With r²SCAN+rVV10, we obtain for KSbF6 [P42/mcm] a volume of 16.1 Å³ per atom.
Calculations on tetragonal NaSc4P4 [I4/mmm] with r2SCAN meta-GGA yield a volume of 21.2 Å³ per atom.
With r2SCAN meta-GGA, we obtain for orthorhombic NaLi<sub>4</sub>LuSi<sub>2</sub>O<sub>8</sub> [Pbcm] a volume of 10.4 Å³ per atom.
Calculations on tetragonal KBa<sub>4</sub>As<sub>3</sub>O [I4/mcm] with r²SCAN+rVV10 yield a volume of 30.9 Å³ per atom.